Simulation summary

Experiment gives Ag2MoO4 (Fd-3m) a = 9.28 Å (H1_1 (spinel type), diffraction). At the LDA level, Ag2MoO4 (space group Fd-3m) shows a unit-cell parameter a of 9.069 Å.
At the r²SCANh level, gadolinium silicide (Gd5Si3) (space group No. 193) shows a formation energy per atom of -0.7 eV atom⁻¹.